DFT results

Formula	Space group	Case	Method	Result	lab value
beta-Si3N4	-	-	LDA	a-axis lattice constant 7.590 angstrom; c lattice constant 2.898 angstrom	a = 7.608, c = 2.91 Å (β)
Ni1 Pd1	R-3m	-	SevenNet-0 (machine-learned potential)	cell volume per atom 13.4 Å3/atom	-
Cu2GeSe3	Cc	(010) surface, 11.8 Å film	GGA-PBEsol	mean NN distance 2.367 angstrom; separation of the film's two opposite outermost atomic planes 10.29 angstrom; minimum interatomic distance 2.328 angstrom	-
Cd1 Cu3 O4	P3m1	-	GGA-PBE	density of states within about 0.4 eV of the Fermi energy 0.912 states/eV per atom; spin polarization near the Fermi level -16.93 %; largest on-site spin moment 0.351 Bohr magnetons	-
Hf1 N6 Nb3 Ti2	Pmm2	-	GGA-PBE	a-axis lattice constant 3.103 angstrom; cell length b 4.376 angstrom; c lattice constant 9.391 angstrom; mass density 8.296 g/cm³; mean NN distance 2.170 angstrom; mean bond length at the Nb site for 6-fold coordination 2.223 angstrom	-
ordered Ge1.5Si1.5N4	R3	neutral nitrogen vacancy (V_N) (next to 3 Ge), 28-atom cell	GGA-PBEsol	mean outward displacement of first-shell atoms from the defect site -0.136 angstrom; maximum atomic displacement in the host lattice 0.137 angstrom	-
Ge1 Hf1 Si3 Ti1	-	(100)-oriented slab, about 9 Å thick (on the ordered crystal's own axes), with Pd for the outermost Ge	LDA	WF 4.33 eV	-
Mn2 Ni1 Pd1	-	(110)-oriented slab, about 8 Å thick (on the ordered crystal's own axes), with Cr for the outermost Mn	GGA-PBEsol	density of states within about 0.2 eV of the Fermi energy 1.234 states/eV per atom; spin polarization near the Fermi level 35.36 %; largest on-site spin moment 3.391 Bohr magnetons	-